Computed values

Task: estimate the LAK + Landauer transport result for the sulfur-containing Σ = 7 (321)[-111] symmetrical tilt boundary in body-centred cubic Mo (interstitially segregated, 5.38 solute atoms per square nanometre) (remark: the same calculation in r2SCAN missed its lab check on pure metals' clean boundaries; may not be converged).
Answer: added area-specific resistance vs. the undoped boundary 0.367 fΩ m², Sharvin-corrected specific resistance 1.17 fΩ m², mean electron reflectance 57.3 % and areal Landauer conductance 0.4898 ×10¹⁵ S/m²

Task: estimate the r2SCAN+rVV10 result for the ligand transfer O* + Hhfac → O-H* + hfac*, which hands hfac to a top Si atom (originally bonded to 4 O) on a-SiO2 carrying 1.4 free OH nm⁻² (1.45 nm² surface cell) (remark: one patch of a glass that a learned potential made; other bonds change too; the site is in a strained three-membered ring; the surface is metastable, as it has a lower form).
Answer: reaction ZPE change, ΔZPE_rxn (product minus separated reactants) 0.03 eV

Task: estimate the optB88-vdW//rev-vdW-DF2 result for the reaction Ti(CH3CH(CH3)O)3(NH3)* → Ti(CH3CH(CH3)OH)(CH3CH(CH3)O)2(NH2)* on N/Ti-terminated TiN(100) (remark: the same calculation in rev-vdW-DF2 missed its lab check).
Answer: forward activation barrier from the adsorbed reactant 0.93 eV

Q: What does GGA-PBEsol give for HfO2 with the monoclinic P21/c structure and 6.25% cationic substitution by Ti (zero stress, one Hf30Ti2O64 special quasirandom structure (SQS)) (remark: not checked against measurements)?
A: The ΔE vs. Pca2_1 is -64.9 meV per formula unit.

Q: What does PBEsol + Boltzmann transport with a constant mean free path give for hafnium lead carbide MAX phase (r2SCAN-relaxed structure) (remark: the same calculation in r2SCAN missed its lab check; so anisotropic that a polycrystal's value can lie far from the mean)?
A: The normal Hall coefficient at 295 K (low field along a, negative for n-type conduction) is -1.85 ×10⁻¹⁰ m³/C, the 295 K low-field ordinary Hall coefficient (B along c, electrons negative, holes positive) is -1.57 ×10⁻¹⁰ m³/C and the ordinary ⟨R_H⟩ (295 K, B → 0, orientation average) is -1.76 ×10⁻¹⁰ m³/C.

Task: estimate the r2SCAN + transition-state theory with r2SCAN vibrations result for Al3Ni in Pnma (no deviation from stoichiometry) (remark: this method missed its lab check on diffusion in compounds; leaves out a mechanism that could be faster; a lower path may exist).
Answer: E_a of the net-transport (non-tracer) diffusivity of Al along a at 300 °C 2.13 eV, base-10 logarithm of the net-transport diffusion coefficient of aluminum along [100], as distinct from its tracer value, in cm²/s at 100 °C -30.0, base-10 logarithm of the net-transport diffusion coefficient of aluminum along [100], as distinct from its tracer value, in cm²/s at 300 °C -19.9, base-10 logarithm of the net-transport diffusion coefficient of aluminum along [100], as distinct from its tracer value, in cm²/s at 400 °C -17.1, D_0 of Al along the a axis for net transport (not tracer diffusion) 0.07 cm²/s and activation volume for net-transport (non-tracer) diffusion of Al along the a axis 1.06 atomic volumes

Q: What does LAK + Boltzmann transport with a constant mean free path give for CoGa8Lu2 in P4/mmm (r2SCAN-relaxed structure) (remark: the same calculation in r2SCAN missed its lab check; so anisotropic that a polycrystal's value can lie far from the mean)?
A: The normal Hall coefficient at 295 K (low field along a, negative for n-type conduction) is -2.46 ×10⁻¹⁰ m³/C, the 295 K low-field ordinary Hall coefficient (B along c, electrons negative, holes positive) is -2.89 ×10⁻¹⁰ m³/C and the ordinary ⟨R_H⟩ (295 K, B → 0, orientation average) is -2.60 ×10⁻¹⁰ m³/C.

Task: estimate the r2SCAN+rVV10 result for ZnO with 50% cation-site Cd doping in the layered-hexagonal (h-BN-type) phase, layers held planar (zero stress, one Zn24Cd24O48 special quasirandom structure (SQS)).
Answer: average Bader charge of Zn 1.30 e, average Bader charge of Cd 1.23 e and average Bader charge of O -1.26 e

Q: What does r2SCAN+rVV10 on rescaled r2SCAN geometries give for one N atom captured by the Ir monovacancy in iridium monosilicide in Pnma (N with 3 Si and 1 Ir neighbors, incl. vacancy formation, μ_N from NH3 with H2 released, μ_Ir from pure Ir) (remark: not checked against measurements)?
A: The energy of solution ΔE_sol (ZPE not included) is 2.82 eV and the E_sol incl. r2SCAN ZPE is 2.42 eV.

Task: estimate the HSE06-D3(BJ)//r2SCAN+rVV10 result for the reaction Sn* + 4 F* + Si(CH3)3(OCH3)(g) → Sn vacancy + SnF3(OCH3)(g) + SiF(CH3)3(g) at a top Sn atom (originally bonded to 5 O and 1 F) on fluorinated (110)-oriented rutile SnO2 with a surface fluorine concentration of 9.3 atoms nm⁻² (1.29 nm² surface cell) (remark: r2SCAN+rVV10 missed its lab check on which materials etch; sensitive to the slab's thickness).
Answer: total reaction energy per atom removed 5.42 eV

Task: estimate the r2SCAN+rVV10 with HSE06 band edges result for a Cu interstitial in molybdenite (molybdenum disulfide) in P63/mmc (remark: a lower state may be missing).
Answer: most positive stable charge 1 e and lowest stable charge state q 0.00 e

Task: estimate the ωB97M(2)//PBE0-D3(BJ) result for the gas-phase reaction SnH3(NiPr2) → SnH3(NHiPr) + propene (remark: not checked against measurements).
Answer: reaction enthalpy at 298 K 64.6 kJ mol⁻¹